| crystal | space group | case | method | remark | result | experiment |
|---|---|---|---|---|---|---|
| intermetallic NbRuPdCu | Pmmm | - | WC | - | calculated bandgap 0.00 eV | - |
| intermetallic ZrAgGa2 | P4/mmm | -1.5% biaxial strain in the (001) plane | r2SCAN meta-GGA | - | a-axis lattice constant 4.149 Å; lattice parameter c 3.999 Å; density ρ 8.164 g/cm^3; average distance from each atom to its closest neighbor 2.881 Å; shortest Ag nearest-neighbour distance 2.881 Å; first-shell Ag bond distance (max.) 2.934 Å | - |
| MoGaO4F | P4/nmm | - | evGW@r2SCAN | - | calculated bandgap 6.38 eV | - |
| Zn6S5Te | P3m1 | - | Stillinger-Weber (force field) | without LO-TO splitting | highest phonon wavenumber at q = 0 (without LO–TO splitting) 455 cm-1 | - |
| TiAl2Si (titanium aluminum silicide) | Cmcm | - | DFT (PBEsol) | - | V/N 15.2 A^3/atom | - |
| intermetallic MgPd5 | Cmmm | +2.4% biaxial strain in the (001) plane, other dimensions held | HSE06 hybrid DFT | without LO-TO splitting | highest phonon wavenumber at q = 0 (without LO–TO splitting) 229 cm-1 | - |
| Ta2WTiC4 (tantalum tungsten titanium carbide) | Amm2 | - | BEEF-vdW | - | D(E) averaged from about 0.2 eV below to about 0.2 eV above EF 0.523 states/eV per atom | - |
| Ti3C2Al | P63/mmc | - | DFT (PBEsol) | - | bulk resistivity at room temperature 16.2 μΩ·cm | resistivity = 39 μΩ cm (polycrystal, 95.3% dense, pressureless sintered) |
| intermetallic WMoRu4Ir2 | Amm2 | - | MS-PBEl | doubtful: it includes the strain energy of another functional's geometry | E_f -0.25 eV per atom | - |
| FrCsTiCl6 (francium cesium titanium chloride) | F-43m | - | r2SCAN+D3(BJ)-ATM | without LO-TO splitting | highest phonon wavenumber at q = 0 (without LO–TO splitting) 324 cm-1 | - |
| Ti4V | I4/m | - | vdW-DF-C09 | - | D(E) averaged from about 0.2 eV below to about 0.2 eV above EF 1.929 states/eV per atom | - |
| KLiMgO2 | C2/m | - | DD-RSH-CAM | - | calculated bandgap 7.39 eV | - |
| TiTa2C2 (titanium tantalum carbide) | Immm | - | r2SCAN meta-GGA | - | lowest zone-center optical phonon frequency (negative if imaginary) 158.3 cm-1 | - |
| In2TeS4 | I4/m | - | PET-OMAD-S (machine-learned potential) | - | E_f -0.39 eV per atom | - |
| intermetallic Sc3Pd2Ni | P4/mmm | -3% uniaxial strain along [110] | DFT-LDA | - | D(E) averaged from about 0.2 eV below to about 0.2 eV above EF 0.646 states/eV per atom; uniaxial stress (+ tensile, − compressive) -3.888 GPa | - |
| CuPdNi2Ge2 (copper palladium nickel germanide) | P4mm | - | DFT (PBEsol) | - | D(E) averaged from about 0.2 eV below to about 0.2 eV above EF 0.505 states/eV per atom; polarization-averaged intraband plasma energy 4.744 eV; unscreened plasma energy in the basal plane 5.198 eV; c-axis unscreened plasma energy 3.671 eV; ρ × λ (directional average) 11.75 10⁻¹⁶ Ω m²; ρ0λ within the basal plane 10.33 10⁻¹⁶ Ω m² | - |